DFT results

Formula, Symmetry, Theory, Result, experiment
Y2Mg3In, Fmmm, r2SCAN, single-crystal elastic constant C11 74.1 GPa; single-crystal elastic constant C12 27.9 GPa; single-crystal elastic constant C13 28.6 GPa; single-crystal elastic constant C22 104 GPa; single-crystal elastic constant C23 22.5 GPa; single-crystal elastic constant C33 106 GPa, -
MgMn4S8, F-43m, r2SCAN, electric field gradient V_zz at Mg 0.00 ×10²¹ V/m²; electric field gradient V_zz at Mn -0.60 ×10²¹ V/m²; electric field gradient asymmetry η at the manganese nucleus 0.00; magnitude of the Mn quadrupole coupling constant 4.77 MHz; position of the highest-frequency peak in the manganese NQR spectrum 1.43 MHz, -
K6ReP4, P63mc, HSE06, theoretical bandgap energy 0.00 eV, -
TiMoN2, P4/mmm, r2SCAN, Ti 3d electron count per atom (filled states) 2.5; Ti 3d-band center vs. E_F (occupied states) -3.99 eV; Mo 4d electron count per atom (filled states) 4.5; Mo 4d-band center vs. E_F (occupied states) -4.10 eV; N 2p electron count per atom (filled states) 4.2; N 2p-band center vs. E_F (occupied states) -6.03 eV, -
MnNi4, I4/m, r2SCAN, net spin moment 1.29 Bohr magnetons per atom, "Ni0.8Mn0.2 (alloy): saturation moment per atom 0.43 μB (96 K, at elevated temperature, not extrapolated to 0 K, magnetization)"
Sc2Hf2BiSb, I4mm, r2SCAN, Sc-3d N(E_F) per eV per Sc atom 1.36; Hf-5d N(E_F) per eV per Hf atom 1.10; Bi-6s N(E_F) per eV per Bi atom 0.007; Bi-6p N(E_F) per eV per Bi atom 0.074; Sb-5s N(E_F) per eV per Sb atom 0.008; Sb-5p N(E_F) per eV per Sb atom 0.081, -
Ca4AgZn3, Pmm2, r2SCAN, optical absorption per unit volume of a small spherical particle in water between 400 and 700 nm 42 μm²/μm³; optical absorption per unit volume of a small spherical particle in water between 700 and 1350 nm 4.1 μm²/μm³, -
NaTlNbCl6, P-31c, r2SCAN+rVV10, N_v at 300 K 2e+20 cm^-3; spacing between the uppermost valence band and the next one of like spin 0.00 eV; E_VBM − E_VBM(opposite spin) 1.65 eV, -
ScMn3Pt4, Pmma, r2SCAN, Sc 3d electron count per atom (filled states) 1.9; Sc 3d-band center vs. E_F (occupied states) -3.05 eV; Mn 3d electron count per atom (filled states) 5.5; Mn 3d-band center vs. E_F (occupied states) -3.29 eV; Pt 5d electron count per atom (filled states) 9.1; Pt 5d-band center vs. E_F (occupied states) -3.59 eV, -
C10H18O7, P21, r2SCAN+rVV10 shifted to the HSE06 gap, refractive index at 589 nm at 16° to the c axis 1.55; index of refraction for b-polarized light (589 nm) 1.57; refractive index at 589 nm for light polarized at 15° to a 1.58, -
3BS (Pb4O2(SO4)(OH)2), -, r2SCAN+rVV10, S 3p electron count per atom (filled states) 1.2; occupied S 3p band centre relative to the VBM -6.99 eV; O 2p electron count per atom (filled states) 4.9; occupied O 2p band centre relative to the VBM -3.34 eV, -
CsCeGeSe4, P21, r2SCAN+rVV10, electron effective mass 4.00 m_e, -
RaC2O4·H2O, C2/m, r2SCAN, average Bader charge of Ra 1.74 e; average Bader charge of H 0.63 e; average Bader charge of C 1.73 e; average Bader charge of O -1.29 e, -
Sr3CaSi8, R32, r2SCAN, real part of the relative permittivity at 633 nm 19; imaginary part of the dielectric constant at a wavelength of 633 nm 24, -
BaMgZn2Si2, P-3m1, r2SCAN, CIELAB lightness 76; a* 0.00; b* -3; metric chroma C*_ab 3, -
TaMoO5, C2/c, r2SCAN+U, elastic shear modulus 92.1 GPa; elastic modulus 240 GPa; lateral contraction ratio ν 0.31; theoretical density 6.98 g/cm^3; B 197 GPa; universal anisotropic index 3.7, -